First-principles data

Within r2SCAN, C-on-N substitution near the Si3N4/polar GaN interfaces (interface 1 (Si3N4 on Ga-polar GaN(0001)), 3.9 Å into the GaN) (remark: one site in one model; shallow levels aren't counted) is found to have a preferred charge state in the p-type limit (Fermi level at the GaN VBM) of 0.00 e and a favored charge state under n-type-limit conditions, E_F = E_C of GaN of -1 e. Within r2SCAN, Zn_Ga near the Al2O3/GaN(0001) interface (interface 1 (Al2O3 on Ga-polar GaN(0001)), 3.4 Å into the GaN) (remark: one site in one model; shallow levels aren't counted) is found to have a preferred charge state in the p-type limit (Fermi level at the GaN VBM) of 0.00 e and a favored charge state under n-type-limit conditions, E_F = E_C of GaN of -1 e.